Calculated properties

optB88-vdW//rev-vdW-DF2 gives the reaction Ni(tmeda)Cl2* → NiCl2* + tmeda* on Al/Ni-terminated NiAl(110) precovered with 5.5 C2H5 per nm² (1.64 nm² cell, tmeda: tetramethylethylenediamine) (remark: the same calculation in rev-vdW-DF2 missed its lab check on clean surfaces' barriers; the layer has a lower arrangement that the search missed; the search may have missed a lower arrangement of the layer; the clean surface's value is doubtful; DFT didn't follow the whole path; it binds differently on the clean surface) an energy of the transition state less that on the clean surface, both relative to the gas of 0.79 eV.
rev-vdW-DF2 predicts that CH3O/Ir(111) with 1.9 EtCp nm⁻² preadsorbed (simulation cell of 1.61 nm² in the surface plane) has a shortest bond from adsorbate O to surface Ir of 2.02 Å, a longest C-H bond length within the adsorbate of 1.12 Å and a C-O bond length within the adsorbate of 1.40 Å.
r²SCAN gives a Zn atom (bonded to 4 O; 3.77 Å from the defect) at an O vacancy (charge +2; the missing O was bonded to 3 In; nearest metals In at 2.1 Å, In at 2.2 Å, In at 2.4 Å, Ga at 3.2 Å and In at 3.3 Å) in amorphous form of InGaZnO4 (remark: not checked against measurements; a learned potential made the glass; without the cell's charged background, about 0.2 eV higher per unit of positive charge; with the core hole its sign may differ) an initial-state Zn 1s binding-energy shift (relative to its element's mean in the defect-free film) of 0.19 eV and an initial-state Zn 1s binding-energy shift (relative to the same atom without the defect) of 0.36 eV.
transition-state theory on PBE0-D3(BJ) gives the gas-phase reaction Rh(iPr-amd)3 + NH3 → Rh(NH2)(iPr-amd)2 + HiPr-amd (iPr-amd: N,N'-diisopropylacetamidinato) (remark: not checked against measurements; the saddle lies below the separated products; the barrier from the reactants' complex may be much higher) a log10 of the rate per molecule in s⁻¹ under 100 Pa of the co-reactant (200 °C) of -2.4, a log10 of the rate per molecule in s⁻¹ under 100 Pa of the co-reactant (300 °C) of 0.1 and a log10 of the rate per molecule in s⁻¹ under 100 Pa of the co-reactant (400 °C) of 1.3.
HSE predicts that oxygen interstitial defect in amorphous In-Ga-Zn oxide of metal composition In:Ga:Zn = 10:1:1 (site hosting a peroxo group at defect charge 0, one O having In neighbors at 2.23 and 2.25 Å, its partner Zn at 1.97 Å and In at 2.26 and 2.41 Å) (remark: a learned potential made the glass; not checked against measurements, and a related check on crystals missed; a single hole may be bound too weakly; one site in one model) has a transition level below conduction band (-1/-2) of 0.68 eV.
binary-encounter-Bethe (BEB) theory on G0W0 levels//ωB97X-D3(BJ) predicts that gaseous CCl4 (name: carbon tetrachloride) (remark: this method missed its lab check) has a peak total electron-impact ionization cross section of 15.0 Å².
r2SCAN+rVV10 predicts that Cu/Ni(111) (single adatom, B step, triangular microfacet) (remark: this method missed its lab check on metal adatoms) has an adsorption energy at the step's foot, from the free atom (negative if bound) of -3.935 eV.
PBEsol ΔSCF on r2SCAN+rVV10 geometries gives a Si atom (bonded to H and N, and to 3 Ru of the surface) of intact adsorbed SiH3(NEt2) on Ru(0001) slab with H adatoms in threefold fcc sites at full monolayer coverage (surface coverage 0.99 nm⁻²) (remark: not checked against measurements) a core-level Si 2p3/2 binding-energy shift (relative to Si bonded to 3 H and N in gaseous SiH3(NEt2), after adding the adsorbate-free surface's work function) of -1.10 eV.
r2SCAN+rVV10//rev-vdW-DF2 predicts that H2 on Al3Ta(110) with Al termination and an Ta precoverage of 15.8 per nm² (simulation cell of 1.4 nm² in the surface plane) (remark: the same calculation in rev-vdW-DF2 missed its lab check on clean surfaces; an adsorbed state may be short-lived; it may split as it lands) has an adsorption energy (negative if bound) of -0.48 eV.
DLPNO-CCSD(T)/CBS//B3LYP-D4 plus ωB97M-V/SMD solvation predicts that the wet-etch step in which aqueous OH⁻ breaks the Si-Ge bond of the SiGe cluster model SiH2F-GeH3 (3 additional explicit water molecules, 1 M etchant, associative mechanism) (remark: this method missed its lab check; rough, as its top isn't a saddle; ωB97M-V's barriers for Ge and SiGe are far above those from measured etch rates) has a Gibbs energy barrier at 25 °C (largest rise from the reactants or any minimum reached first) of 32.4 kJ/mol and a log10 of the Eyring rate per bond in s⁻¹ (25 °C, 1 mol/L of etchant) of 7.1.
PBEsol on r2SCAN geometries predicts that Pd diffusing by the vacancy mechanism in WSi2 (No. 139) (on the Si sublattice, in a pair with one Si vacancy) (remark: not checked against measurements; may not be converged with the cell's size) has a solute-vacancy binding energy (positive if they attract) of -0.28 eV.
harmonic transition-state theory on RPBE//rev-vdW-DF2 gives the decomposition of adsorbed Si3H8 to adsorbed SiH3SiHSiH3 and adsorbed H on silicon-terminated HfSi(210) (indexed with b < c < a) (remark: an adsorbate has partly split; the barrier may be too low, as DFT didn't follow the whole path) a log10 of the forward rate constant in s⁻¹ (200 °C) of 8.0, a log10 of the forward rate constant in s⁻¹ (300 °C) of 9.0 and a log10 of the forward rate constant in s⁻¹ (400 °C) of 9.8.
r²SCAN gives an H atom (neighbours Zn at 1.67 Å (which has 3 O), In at 2.00 Å (3 O); nearest O at 2.41 and 2.56 Å) at an O vacancy holding one H (charge -1; as H on metal; the missing O was bonded to 3 In and 1 Zn; nearest metals In at 1.6 Å, In at 2.0 Å, Zn at 2.3 Å, In at 2.7 Å and In at 3.6 Å) in amorphous ternary oxide containing indium and zinc in a mole ratio of 1 to 3 (remark: such values missed their lab check, which had only other elements; a learned potential made the glass; it may ionize in a larger cell; metals trap two of the electrons, and in HSE06 such forms are almost never as stable as charge +1) a quadrupole coupling C_Q of ²H of 0.056 MHz and a field-gradient asymmetry η of 0.31.
rev-vdW-DF2 gives Al(N(CH3)2)F adsorbed on Al-terminated D023-ZrAl3(110) (remark: this method missed its lab check) a formation energy (against Al(s), CH4(g), NH3(g), HF(g) and H2(g)) of -1.50 eV.
GGA-PBEsol gives the band of the antisymmetric N-C stretch of CH3 bonded to N (one mode per cell) at the reacting site after the step SiMe3(NMe2) → SiMe3* + NMe2* on bare α-Al2O3(0001) (1.4 nm² cell) (remark: such values missed their lab check in r2SCAN+rVV10; other bonds also changed, which the equation doesn't show; the product may have lower forms) a harmonic wavenumber of 1185 cm-1.
HSE06 on r2SCAN geometries predicts that an In atom (bonded to 6 O; 3.56 Å from the defect) at an O vacancy (charge +2; the missing O was bonded to 2 In and 2 Zn; nearest metals Zn at 2.1 Å, In at 2.3 Å, Zn at 2.5 Å, In at 3.0 Å and In at 3.6 Å) in amorphous In-Zn oxide (In:Zn = 1:1) (remark: such values missed their lab check, which had only other elements; a learned potential made the glass; includes a lasting rearrangement of the glass) has a quadrupole coupling C_Q of ¹¹⁵In of 199 MHz.